First-principles data

compound; symmetry; case; functional; remark; result
V2HfMoS8; Cmmm; -; GGA-PBE; -; average volume per atom 19 Å^3/atom
RbLiBi2O6; R3; -; GGA-PBEsol; doubtful: the gap is so narrow that the bands may be crossed or inverted; calculated direct band gap 0.134 eV
CsLiMoO4; Cm; -; GGA-PBE; -; average volume per atom 23 Å^3/atom
CdI2; -; sheet; HSE06@PBE; -; electron affinity χ 3.6 eV